DFT results

* tetragonal Sn2Pb2S3Se (P4mm), (110) facet, 8.8 Å slab: r²SCAN electron affinity 3.41 eV
* hexagonal BiIn2Sb3 (P-6m2): GGA-PBEsol density of states within about 0.4 eV of the Fermi level 0.527 states/eV per atom
* orthorhombic Cu4Ni3Co (Cmm2), Cu_Co^{0} center, vs. pure elements, 32 atoms/cell: GGA-PBEsol formation energy -0.42 eV
* monoclinic GaCd2AgSe4 (Cm), (010) facet, 6.3 Å slab: r²SCAN ionization energy 5.59 eV
* orthorhombic RuZr4N2 (Cmcm), Sc_Zr center (next to 2 N and 2 Ru), substitution level 1/16: GGA-PBEsol (remark: doubtful: it relaxed to a cell whose proportions differ from the given one's by over 8%) substitution energy 0.24 eV
* tetragonal BiLu2O2 (I4/mmm): GGA-PBEsol density of states within about 0.2 eV of the Fermi level 0.107 states/eV per atom, shear modulus (Hill average) 37.10 GPa, Young's modulus (Hill average) 96.27 GPa, elastic constant C11 147.3 GPa, elastic constant C12 84.24 GPa, elastic constant C13 35.42 GPa
* orthorhombic Mo3TaSe8 (Imm2), Sc_Mo center (site 2 of 2), substitution level 1/6: rVV10 substitution energy -0.29 eV
* triclinic Al3Cu2Ti5 (P-1), V_Cu^{0} center, simulation box of 30 atoms: HSEsol density of states within about 0.4 eV of the Fermi level 0.666 states/eV per atom
* tetragonal ZnCdMg2Te4 (I-42m), V_Zn^{0} center, simulation box of 32 atoms: r²SCAN (remark: doubtful) calculated widest gap near the Fermi level 1.938 eV
* CoNi (P-3m1): PET-OMat-S (machine-learned potential) volume 10.8 Å³ per atom
* trigonal Pt3SnSe8 (P-3m1): HSE12 density of states within about 0.4 eV of the Fermi level 0.054 states/eV per atom
* orthorhombic PtNiPdSi2 (Pmc21): GGA-PBEsol longitudinal speed of sound in a polycrystal 5.042 km/s, transverse speed of sound in a polycrystal 2.156 km/s, elastic Debye temperature 307.7 K